According to r²SCAN+rVV10, the reaction OH* + NH3 → NH2* + H2O (surface group's replacement) on hydroxylated hexagonal La2O3(0001), with 10.0 OH per nm² (1.20 nm² cell) (remark: the saddle covers only a later part of the step) has a transition-state interatomic distance of the La–O bond broken in the reaction, larger of two values of 2.64 Å and a lower bound on the imaginary mode frequency at the first-order saddle point of 85 cm⁻¹. According to LAK on r²SCAN geometries, a Ga atom (bonded to 5 O; 3.38 Å from the defect) at interstitial H (charge -1; as a hydroxyl; nearest metals Ga at 2.3 Å, Ga at 2.7 Å, Ga at 2.7 Å, Ga at 2.7 Å and In at 2.8 Å) in In-Ga-O in the amorphous phase (In:Ga at. ratio 1:5) (remark: such values missed their lab check; a learned potential made the glass; metals trap two of the electrons, and in HSE06 such forms are almost never as stable as charge +1; includes a lasting rearrangement of the glass) has a gallium-71 quadrupolar coupling C_Q of 13.0 MHz.